MgAl$_{2}$O$_{4}$ spinel, W dopant on an Al site (W$_{Al}$) by DD-RSH-CAM -> free-to-bound emission linewidth at 300 K (electron capture in charge state +2) 0.85 eV
luzonite Ga3AlAs4 (P-43m), Cu on Ga's site, an ordered alloy by HSE06 (remark: may be too deep; this method missed its lab check on levels) -> free-to-bound emission linewidth at 300 K (electron capture in charge state -1) 0.23 eV
ordered In$_{0.25}$Al$_{0.75}$As (No. 215), Na dopant on an Al site (Na$_{Al}$), alloy with ordered site occupancies by DD-RSH-CAM (remark: not converged with the cell's size) -> free-to-bound emission linewidth at 300 K (electron capture in charge state -1) 0.29 eV
wurtzite CdSe, Pt dopant on a Cd site (Pt$_{Cd}$) by HSE06 -> free-to-bound emission linewidth at 300 K (electron capture in charge state +1) 0.30 eV
ordered ZnSe$_{0.25}$S$_{0.75}$ (No. 215), Zr dopant on a Zn site (Zr$_{Zn}$), alloy with ordered site occupancies by DD-RSH-CAM -> 300 K emission peak width (FWHM) for capture of a VBM hole by the +1 charge state 0.37 eV
ordered Sc$_{0.125}$Al$_{0.875}$N (No. 8), Pb dopant on an Al site (Pb$_{Al}$), ordered alloy, Wyckoff position 2a, coordinated by 4 N at an average distance of 1.91 Å by HSE06 (remark: a charge may not be stable; this method missed its lab check on levels) -> 300 K emission peak width (FWHM) for capture of a VBM hole by the 0 charge state 0.62 eV
ordered In$_{0.25}$Al$_{0.75}$P (No. 215), Cd dopant on an Al site (Cd$_{Al}$), alloy with ordered site occupancies by HSE06 (remark: a charge may not be stable; not checked against measurements) -> free-to-bound emission linewidth at 300 K (electron capture in charge state 0) 0.23 eV
sphalerite (ZnS), interstitial Fe atom (Fe$_{i}$) by DD-RSH-CAM (remark: a lower state may be missing; this method missed its lab check on levels) -> 300 K emission peak width (FWHM) for capture of a VBM hole by the +1 charge state 0.40 eV
ordered GeSe$_{0.25}$S$_{0.75}$ (No. 2), Sn dopant on a S site (Sn$_{S}$), atomically ordered alloy, substitution at the 2i Wyckoff site, 3 neighbouring Ge atoms, average site–Ge distance 2.43 Å by DD-RSH-CAM (remark: a charge may not be stable) -> 300 K emission peak width (FWHM) for capture of a VBM hole by the -1 charge state 0.27 eV
rhombohedral BaTiO$_{3}$, Nb dopant on a Ti site (Nb$_{Ti}$) by DD-RSH-CAM (remark: this method missed its lab check on levels) -> 300 K emission peak width (FWHM) for capture of a VBM hole by the 0 charge state 0.73 eV
Al4Sb3As (P-43m), I on As's site, an ordered alloy by HSE06 (remark: a charge may not be stable) -> 300 K emission peak width (FWHM) for capture of a VBM hole by the +1 charge state 0.41 eV
ordered Hf$_{0.5}$Zr$_{0.5}$O$_{2}$ (No. 4), Pd dopant on a Zr site (Pd$_{Zr}$), alloy with ordered site occupancies by HSE06 -> free-to-bound emission linewidth at 300 K (electron capture in charge state -1) 0.69 eV
rhombohedral Bi$_{2}$Te$_{3}$ (No. 166), Nb dopant on a Bi site (Nb$_{Bi}$) by HSE06 (remark: a charge may not be stable; this method missed its lab check on levels) -> free-to-bound emission linewidth at 300 K (electron capture in charge state +1) 0.19 eV
wurtzite CdS, Ir dopant on a Cd site (Ir$_{Cd}$) by HSE06 -> free-to-bound emission linewidth at 300 K (electron capture in charge state +1) 0.38 eV
O4 Sn1 Zn2 (No. 91), Pd dopant on a Sn site (Pd$_{Sn}$) by HSE06 -> 300 K emission peak width (FWHM) for capture of a VBM hole by the -1 charge state 0.68 eV
ordered Mg$_{0.5}$Zn$_{0.5}$O (No. 26), W dopant on a Mg site (W$_{Mg}$), alloy with ordered site occupancies by HSE06 -> free-to-bound emission linewidth at 300 K (electron capture in charge state +3) 0.75 eV
ordered In$_{0.5}$Al$_{0.5}$P (No. 115), Ge dopant on an Al site (Ge$_{Al}$) by DD-RSH-CAM (remark: a charge may not be stable; this method missed its lab check on levels) -> 300 K emission peak width (FWHM) for capture of a VBM hole by the 0 charge state 0.31 eV
wurtzite GaN (No. 186), B dopant on a Ga site (B$_{Ga}$) by HSE06 -> free-to-bound emission linewidth at 300 K (electron capture in charge state +1) 0.66 eV
zinc-blende CdTe (F-43m), Bi on Cd's site by DD-RSH-CAM -> 300 K emission peak width (FWHM) for capture of a VBM hole by the 0 charge state 0.42 eV
MgZnSe2 (P-4m2), vanadium (V, which isn't a vacancy) on Mg's site, an ordered alloy by DD-RSH-CAM (remark: this method missed its lab check on levels) -> free-to-bound emission linewidth at 300 K (electron capture in charge state +1) 0.41 eV
cassiterite (SnO$_{2}$), Pt dopant on a Sn site (Pt$_{Sn}$) by DD-RSH-CAM (remark: a charge may not be stable) -> free-to-bound emission linewidth at 300 K (electron capture in charge state +1) 0.66 eV
orthorhombic GeSe, Bi dopant on a Se site (Bi$_{Se}$) by HSE06 (remark: may be too deep; a charge may not be stable; not checked against measurements) -> free-to-bound emission linewidth at 300 K (electron capture in charge state 0) 0.24 eV
zircon (ZrSiO$_{4}$), Cu dopant on a Si site (Cu$_{Si}$) by DD-RSH-CAM (remark: this method missed its lab check on levels) -> free-to-bound emission linewidth at 300 K (electron capture in charge state -1) 0.85 eV
ordered Mg$_{0.25}$Zn$_{0.75}$Se (No. 215), Ti dopant on a Mg site (Ti$_{Mg}$), alloy with ordered site occupancies by DD-RSH-CAM (remark: this method missed its lab check on levels) -> 300 K emission peak width (FWHM) for capture of a VBM hole by the 0 charge state 0.35 eV
ordered Mg$_{0.125}$Zn$_{0.875}$Se (No. 216), Pd dopant on a Zn site (Pd$_{Zn}$), alloy with ordered site occupancy, 4b crystallographic site with 4 adjacent selenium atoms, 2.47 Å away on average by DD-RSH-CAM -> free-to-bound emission linewidth at 300 K (electron capture in charge state 0) 0.29 eV
hexagonal MoTe$_{2}$, Ir dopant on a Mo site (Ir$_{Mo}$) by DD-RSH-CAM -> 300 K emission peak width (FWHM) for capture of a VBM hole by the -1 charge state 0.18 eV